First-principles data

crystal; system; theory; Y effective coordination number; average length of bonds to Y [Å]; Hf effective coordination number; average length of bonds to Hf [Å]; Ta effective coordination number; average length of bonds to Ta [Å]
antipolar Pbca phase of HfO2 with Y and Ta substituted on 12.5% and 12.5% of the cation sites, respectively; stress-free, Hf24Y4Ta4O64 SQS supercell, one configuration; r2SCAN+rVV10; 6.8; 2.254; 6.8; 2.136; 6.7; 2.048